{"formula": "amorphous InGaZnO4", "case": "O atom (neighbours Ga at 1.86 Å (which has 4 O), Zn at 2.03 Å (5 O), Zn at 2.05 Å (4 O), In at 2.21 Å (5 O); 2.35 Å from the defect) at interstitial H (charge -1; as H on metal; nearest metals Zn at 1.7 Å, In at 1.8 Å, Zn at 2.8 Å, In at 2.8 Å and Ga at 2.9 Å)", "xc": "DFT (r2SCAN)", "remark": "such values missed their lab check; a learned potential made the glass; usually not the lowest form at this charge; the sign means little, as η is near 1", "C_Q (e²qQ/h) of ¹⁷O [MHz]": 1.25, "EFG asymmetry parameter η": 0.85}
{"formula": "amorphous indium gallium zinc oxide with an atomic ratio of In:Ga:Zn = 2:1:1", "case": "O atom (bonded to 2 In and 1 Ga at 1.86 to 2.14 Å), defect-free, quenched sample 4", "xc": "r2SCAN with semicore states", "remark": "such values missed their lab check; a learned potential made the glass", "C_Q (e²qQ/h) of ¹⁷O [MHz]": 5.54}
{"formula": "amorphous indium gallium zinc oxide with an atomic ratio of In:Ga:Zn = 5:1:6", "case": "O atom (bonded to 3 In and 2 Zn; 2.49 Å from the defect) at interstitial H (charge +1; as a hydroxyl; nearest metals Zn at 2.2 Å, Zn at 2.5 Å, In at 2.6 Å, In at 2.7 Å and Ga at 2.9 Å)", "xc": "LAK on r2SCAN geometries", "remark": "such values missed their lab check; a learned potential made the glass", "C_Q (e²qQ/h) of ¹⁷O [MHz]": -1.49}
{"formula": "amorphous In-Ga-Zn oxide (In:Ga:Zn = 1:1:2)", "case": "O atom (bonded to 4 Zn; 3.33 Å from the defect) at an O vacancy holding one H (charge -1; as H on metal; the missing O was bonded to 1 Ga and 2 Zn; nearest metals Zn at 1.6 Å, Zn at 1.9 Å, Ga at 2.0 Å, Zn at 2.9 Å and Ga at 3.3 Å)", "xc": "HSE06 on r2SCAN geometries", "remark": "such values missed their lab check; a learned potential made the glass; it may ionize in a larger cell; metals trap two of the electrons, and in HSE06 such forms are almost never as stable as charge +1", "C_Q (e²qQ/h) of ¹⁷O [MHz]": 1.16}
{"formula": "amorphous indium-gallium oxide (3:1 In:Ga)", "case": "O atom (bonded to 4 In; 3.98 Å from the defect) (the higher in coupling of 2 such) at an O vacancy holding two H (charge +2; as one H on metal and a hydroxyl; the missing O was bonded to 1 In and 2 Ga; nearest metals Ga at 1.7 Å, Ga at 2.2 Å, In at 2.4 Å, In at 3.2 Å and Ga at 3.4 Å)", "xc": "LAK on r2SCAN geometries", "remark": "such values missed their lab check; a learned potential made the glass; includes a lasting rearrangement of the glass", "C_Q (e²qQ/h) of ¹⁷O [MHz]": 2.73}
{"formula": "amorphous gallium-zinc oxide (1:2 Ga:Zn)", "case": "O atom (bonded to 1 Ga and 3 Zn; 3.97 Å from the defect) at an O vacancy (charge +2; the missing O was bonded to 4 Zn; nearest metals Zn at 2.2 Å, Zn at 2.6 Å, Zn at 3.0 Å, Ga at 3.1 Å and Zn at 3.2 Å)", "xc": "DFT (r2SCAN)", "remark": "such values missed their lab check; a learned potential made the glass", "C_Q (e²qQ/h) of ¹⁷O [MHz]": -2.08, "EFG asymmetry parameter η": 0.59}
{"formula": "amorphous indium gallium zinc oxide with an atomic ratio of In:Ga:Zn = 4:1:1", "case": "O atom (bonded to 2 In and 1 Ga at 1.86 to 2.20 Å), defect-free, quenched sample 4", "xc": "DFT (r2SCAN)", "remark": "such values missed their lab check; a learned potential made the glass; the sign means little, as η is near 1", "C_Q (e²qQ/h) of ¹⁷O [MHz]": -5.42, "EFG asymmetry parameter η": 0.92}
{"formula": "amorphous indium gallium zinc oxide with an atomic ratio of In:Ga:Zn = 4:2:3", "case": "O atom (bonded to 2 In and 1 Ga; 2.89 Å from the defect) at an O vacancy (charge +2; the missing O was bonded to 3 In; nearest metals In at 2.3 Å, In at 2.4 Å, In at 2.7 Å, Ga at 3.0 Å and Zn at 3.1 Å)", "xc": "HSE06 on r2SCAN geometries", "remark": "such values missed their lab check; a learned potential made the glass; includes a lasting rearrangement of the glass", "C_Q (e²qQ/h) of ¹⁷O [MHz]": 6.59}
{"formula": "amorphous gallium-zinc oxide (2:1 Ga:Zn)", "case": "O atom (bonded to 3 Ga; 3.06 Å from the defect) at an O vacancy (charge 0; the missing O was bonded to 3 Ga; nearest metals Ga at 1.4 Å, Ga at 1.6 Å, Ga at 2.3 Å, Zn at 3.2 Å and Ga at 3.3 Å)", "xc": "DFT (r2SCAN)", "remark": "such values missed their lab check; a learned potential made the glass", "C_Q (e²qQ/h) of ¹⁷O [MHz]": 6.44, "EFG asymmetry parameter η": 0.16}
{"formula": "amorphous indium-gallium oxide (1:2 In:Ga)", "case": "O atom (bonded to 2 In and 1 Ga; to 2 In and 2 Ga without the defect; 3.84 Å from the defect) at an O vacancy holding two H (charge +2; as one H on metal and a hydroxyl; the missing O was bonded to 1 In and 2 Ga; nearest metals Ga at 1.8 Å, In at 2.1 Å, Ga at 2.2 Å, In at 3.3 Å and Ga at 3.6 Å)", "xc": "HSE06 on r2SCAN geometries", "remark": "such values missed their lab check; a learned potential made the glass; the structure isn't a minimum in HSE06", "C_Q (e²qQ/h) of ¹⁷O [MHz]": 6.53}
{"formula": "amorphous In-Ga-Zn oxide (In:Ga:Zn = 3:1:2)", "case": "O atom (bonded to 3 In and 1 Ga at 1.89 to 2.64 Å), defect-free, quenched sample 5", "xc": "LAK on r2SCAN geometries", "remark": "such values missed their lab check; a learned potential made the glass", "C_Q (e²qQ/h) of ¹⁷O [MHz]": 3.38}
{"formula": "amorphous indium-zinc oxide (1:2 In:Zn)", "case": "O atom (bonded to 2 In and 2 Zn; 2.98 Å from the defect) at interstitial H (charge +1; as a hydroxyl; nearest metals Zn at 2.4 Å, Zn at 2.6 Å, Zn at 2.6 Å, In at 2.7 Å and In at 2.8 Å)", "xc": "HSE06 on r2SCAN geometries", "remark": "such values missed their lab check; a learned potential made the glass", "C_Q (e²qQ/h) of ¹⁷O [MHz]": 3.63}